Computed values

At the LDA level, Sn2PtS4Se2 (Cm) shows a CBM effective mass of 0.69 m0.
At the r2SCAN level, AgAuK2O4 (Amm2) shows a CBM effective mass of 1.12 m0.
According to rVV10, a nanosheet of WSSe (Pmma) (thickness of 4 layers) (remark: doubtful) has a CBM effective mass of 0.50 m0.
At the r2SCAN level, FrAsSe3 (P2_1) shows a CBM effective mass of 0.73 m0.
At the SCAN level, CdK2GeS4 (I-42m) shows a CBM effective mass of 0.59 m0.
At the LDA level, ordered PbS0.5Se0.25Te0.25 (C2/m) (remark: doubtful) shows a CBM effective mass of 0.13 m0.
At the HISS level, Al3AgAsPTe2 (I2_12_12_1) shows a CBM effective mass of 0.38 m0.
According to SCAN, Ca2Sb2O2Se3 (C2/m) has a CBM effective mass of 0.31 m0.
According to TM, KAs2 (C2/m) has a CBM effective mass of 0.18 m0.
According to PBEsol, ordered Fr2MgSe1.5S0.5 (Cm) has a CBM effective mass of 0.21 m0.
According to r²SCAN+D3(BJ), AlBa2SiP (P2_1/m) has a CBM effective mass of 0.41 m0.
At the r2SCAN level, KHI2 (I4/mcm) shows a CBM effective mass of 0.77 m0.